## clean (0001) surface of ruthenium in comparison with amorphous SiO2 bearing 4.1 OH per square nanometer, initial uptake of tetrakis(dimethylamido)titanium after the inhibitor aniline (100 Pa; a full layer wherever it stays), precursor pressure of 10 Pa
transition-state theory on r²SCAN+rVV10 (no better than guessing on published processes) results
remark: this method missed its lab check on sticking probabilities; first steps on ideal surfaces, not a film's selectivity; one patch of a glass that a learned potential made; the slab has a lower form; this approach missed its lab check on selectivity; uptake on Ru(0001) may be too high; uptake on SiO2 may be too high
log10 of the uptake rate on Ru(0001) over that on SiO2 (150 °C): -5.7
log10 of the uptake rate on Ru(0001) over that on SiO2 (250 °C): -6.7
log10 of the uptake rate on Ru(0001) over that on SiO2 (350 °C): -6.7